DFT results

compound  space group  theory  calculated E<sub>g</sub>^dir [eV]  calculated electronic band gap E<sub>g</sub> with SOC included [eV]
Ba<sub>2</sub>Zr<sub>6</sub>BCl<sub>17</sub>  I4/m, #87  HSE06  1.78  1.74